| formula | space group | theory | formation energy [eV/atom] |
|---|---|---|---|
| PbRb<sub>2</sub>GeI<sub>6</sub> | Fm-3m | r2SCAN+rVV10 | -0.95 |
| La3YSe4 | Cmmm | r2SCAN+rVV10 | -2.21 |
| Fe<sub>4</sub>ZnCu<sub>3</sub>O<sub>12</sub> | Im-3 | r2SCAN+U | -1.16 |
| Ca11Cu4In9 | Cmmm | DFT-r2SCAN | -0.43 |
| TlCa<sub>7</sub>Li<sub>2</sub>N<sub>2</sub> | Cmmm | DFT-r2SCAN | -0.56 |
| Rb3ScBi2 | Ibam | r2SCAN+rVV10 | -0.64 |
| Ru5GaAl6 | Immm | DFT-r2SCAN | -0.70 |
| Al<sub>7</sub>Cu<sub>5</sub>Zr | Imm2 | DFT-r2SCAN | -0.35 |